DFT results

Within r²SCAN+DMFT at 600 K with a fixed double counting, paramagnetic, with an assumed rate for phonons, tetragonal intermetallic Fe₃Rh₂Ir₃ [P4/mmm, No. 123] (double counting: fixed, bands: r2scan, kelvin: 600) is found to have a DMFT resistivity in the paramagnetic state at 600 K of 29 uOhm cm and a thermopower S (DMFT, PM phase, 600 K) of 0.0 uV/K.
Within r²SCAN+DMFT at 600 K with J = 0.95 eV and a fixed double counting, paramagnetic, with an assumed rate for phonons, trigonal TiVMn₃Fe₄Si₃ [P3m1, No. 156] (j: 0.95, double counting: fixed, bands: r2scan, kelvin: 600) (remark: with mostly assumed scattering) is found to have a DMFT resistivity in the paramagnetic state at 600 K of 1759 uOhm cm and a thermopower S (DMFT, PM phase, 600 K) of 62 uV/K.
tetragonal Sm₂MnN₂ (samarium manganese nitride) [I4/mmm, No. 139] (double counting: fixed, bands: r2scan, kelvin: 600) was studied in r²SCAN+DMFT at 600 K with a fixed double counting, paramagnetic, with an assumed rate for phonons, where its DMFT resistivity in the paramagnetic state at 600 K equals 190 uOhm cm and its thermopower S (DMFT, PM phase, 600 K) equals 2 uV/K.
Within r²SCAN+DMFT at 600 K with J = 0.5 eV and a fixed double counting, paramagnetic, with an assumed rate for phonons, monoclinic MnFeGe₂ (manganese iron germanide) [P2₁, No. 4] (j: 0.5, double counting: fixed, bands: r2scan, kelvin: 600) is found to have a DMFT resistivity in the paramagnetic state at 600 K of 243 uOhm cm.
Within r²SCAN+DMFT at 600 K with a fixed double counting, paramagnetic, with an assumed rate for phonons, Sr2LaCu3O6 [Cmcm] (double counting: fixed, bands: r2scan, kelvin: 600) (remark: with mostly assumed scattering) is found to have a DMFT resistivity in the paramagnetic state at 600 K of 261 uOhm cm.
Within r²SCAN+DMFT at 600 K with a fixed double counting, paramagnetic, with an assumed rate for phonons, TiMnCo4Zn2 [P4/mmm] (double counting: fixed, bands: r2scan, kelvin: 600) is found to have a DMFT resistivity in the paramagnetic state at 600 K of 232 uOhm cm.
Within r²SCAN+DMFT at 600 K with a fixed double counting, paramagnetic, with an assumed rate for phonons, monoclinic vanadium dioxide (VO₂) [P2₁/c, No. 14] (double counting: fixed, bands: r2scan, kelvin: 600) is found to have a DMFT resistivity in the paramagnetic state at 600 K of 315 uOhm cm.
Within r²SCAN+DMFT at 600 K with J = 0.5 eV and a fixed double counting, paramagnetic, with an assumed rate for phonons, tetragonal Ba122 (BaFe₂As₂) [I4/mmm, No. 139] (j: 0.5, double counting: fixed, bands: r2scan, kelvin: 600) (remark: with mostly assumed scattering) is found to have a DMFT resistivity in the paramagnetic state at 600 K of 178 uOhm cm.